Simulation summary

| formula | system | functional | remark | result |
|---|---|---|---|---|
| the reaction Hf(NH3)Cp2* → Hf(NH2)Cp2* + H* on Hf/N-terminated HfN(100) | - | rev-vdW-DF2 | this method missed its lab check; the barrier may be far too high, as the path may not begin at the reactant's lowest pose; DFT didn't follow the whole path | transition-state energy relative to the adsorbed reactant 1.24 eV |
| Sb in place of one Ti atom 0.6 Å below the Si/Ti-terminated C54-TiSi2(131) surface | axes a < b < c, Sb relaxes off the site | rev-vdW-DF2 | - | Sb z-coordinate relative to the top atoms of the clean slab (positive towards vacuum) 1.45 Å; Sb displacement from the ideal lattice site 2.16 Å; distance between Sb and the closest Si atom 2.66 Å; distance between Sb and the closest Ti atom 2.89 Å; net charge on antimony (Bader partitioning) -0.20 e; maximum host-atom displacement Δr_max 0.32 Å |